First-principles data

r2SCAN predicts that Ag2IrGa (space group Fm-3m) has a formation energy from the elements of 0.4 eV per atom. r2SCAN+rVV10 gives Mn2Au2Te (space group I-4m2) a formation energy from the elements of -0.3 eV per atom. r2SCAN+U predicts that Li2FeF4 (space group Cmmm) has a formation energy from the elements of -2.8 eV per atom. r2SCAN gives Li2BiIO5 (space group P1) a formation energy from the elements of -1.3 eV per atom. r2SCAN+U predicts that Li5Cr6O12 (space group C2/c) has a formation energy from the elements of -2.3 eV per atom. r2SCAN predicts that HfWOs2 (space group Fm-3m) has a formation energy from the elements of -0.1 eV per atom. r2SCAN predicts that Ga9B4 (space group C2/m) (spin-restricted) has a formation energy from the elements of 0.1 eV per atom. r2SCAN+rVV10 gives CuCF6 (space group P2_1) a formation energy from the elements of -1.9 eV per atom.